| Compound | Symmetry | System | Method | Remark | Result |
|---|---|---|---|---|---|
| hexagonal wurtzite AlN | - | (0001) layer biaxially strained by -3% | r2SCAN | not checked against measurements | cell parameter a 3.014 Å; lattice constant c 5.057 Å |
| the reaction H2* → 2 H* on Ru(0001) precovered with 1.3 (Cp) per nm² | - | 1.59 nm² cell | harmonic transition-state theory on r²SCAN+rVV10//rev-vdW-DF2 | the same calculation in rev-vdW-DF2 missed its lab check on clean surfaces' barriers | log10 of the reverse reaction rate per site in s⁻¹ at unit coverages and 300 °C 6.8; log10(reaction probability per collision from the gas) at 300 °C, site blocking by the layer ignored 0.0 |
| amorphous TiO2 | - | one Ar atom, at one cell's lowest site, centred 1.79 Å from the nearest atom of the undisturbed glass, closest contact Ar to O 2.58 Å, at rest | r²SCAN+rVV10 | a learned potential made the glass; bonds of the glass change | Bader topological charge of Ar -0.01 e; maximum atomic displacement of the glass 1.06 Å; glass deformation energy E_def 0.54 eV |
| HfCo2Si2 | I4/mmm | (110) surface orientation, in-plane transport direction orthogonal to [1-10], no grain boundaries, purely diffuse surface scattering | r²SCAN + a Boltzmann size-effect model | not checked against measurements; its bulk resistivity comes from a calculation that missed its lab check | 295 K resistivity of a square nanowire, 5 nm × 5 nm cross-section 20.9 uOhm cm; 295 K resistivity of a square nanowire, 10 nm × 10 nm cross-section 14.2 uOhm cm; 295 K resistivity of a square nanowire, 20 nm × 20 nm cross-section 10.7 uOhm cm |
| individual ruthenium adatom on a two-monolayer pseudomorphic cobalt film on Cu(100) | - | - | PBEsol | the added element's arrangement is assumed | minimum adatom–Co distance at the TS of the lowest-barrier hop 2.23 Å; perpendicular height at the transition state for the most favourable hop, referenced to the clean surface's highest atom 1.70 Å; Bader charge at the transition state of the lowest-barrier hop -0.11 e; magnitude of the adatom's Hirshfeld spin moment at the transition state of the lowest-barrier hop 1.93 μ_B |
| polar Pca2₁ HfO2 containing Ca on 3.12% of cation sites together with compensating O-site vacancies on 1.56% of O sites | - | (001) film, -2% biaxial strain, Hf31CaO63 SQS cell, homogeneous polarization switching with polar and spacer layers interchanged | r²SCAN+rVV10 | this method missed its lab check; real films switch at far lower fields | intrinsic E_c from the steepest slope of the path (forward) 15.5 MV/cm; backward-switching intrinsic E_c, from the steepest gradient of the energy–polarization path 15.1 MV/cm |
| a-InGaZnO (In:Ga:Zn = 1:1:2) | - | O atom (bonded to 2 In and 2 Zn at 1.91 to 2.27 Å), undefected host, quenched structure no. 2 | r2SCAN | such values missed their lab check; a learned potential made the glass | ¹⁷O quadrupolar coupling constant C_Q 2.21 MHz; EFG tensor asymmetry 0.77 |
| a-InGaZnO4 slab with 6.9 surface OH per nm² | - | tetrakis(dimethylamido)hafnium adsorbed on a full inhibitor layer of aniline (bound by aniline + OH* → C6H6N* + H2O; 4.3 per nm²), less one molecule per cell,, 1.16 nm² surface unit cell | optB88-vdW//r²SCAN+rVV10 | not checked against measurements; one patch of a glass that a learned potential made; the slab has a lower form | energy of molecular adsorption, with negative values meaning bound -1.17 eV |